Within rVV10, a nanosheet of tetradymite-type Sb2SeTe2 (layer count 1) is found to have an ionization energy of 5.18 eV.
The (110) facet of stishovite (silicon dioxide) (9.0 Å slab) was studied in HSE06@PBE, where its ionization energy equals 9.13 eV. Measurements on SiO2 (amorphous) find an ionisation energy of 9.4 eV.
Within rSCAN, a nanosheet of hexagonal molybdenum ditelluride (layer count 1) is found to have an ionization energy of 5.06 eV. Experimentally, MoTe2 (P63/mmc) has an ionisation energy of 4.9 eV ((0001) face, photoemission).
Within DFT-HSE06, a nanosheet of ordered W0.5Mo0.5Se2 [No. 51] (layer count 1) is found to have an ionization energy of 5.60 eV.
Within DFT (LDA), the (110) KAlTi2O6 surface [No. 38] (4.3 Å slab) is found to have an ionization energy of 6.57 eV.
Within DFT-PBEsol, the (010) SnSi2Ge3 surface [No. 44] (hydrogen-terminated film, 18.2 Å thick) is found to have an ionization energy of 4.14 eV.
Within DFT-PBE, the (100) In2AlAs3 surface [No. 119] (6.4 Å slab) is found to have an ionization energy of 4.99 eV.
Within RPBE, the (11-20) surface of Ga2NAs [P3m1] (7.3 Å film) is found to have an ionization energy of 4.90 eV.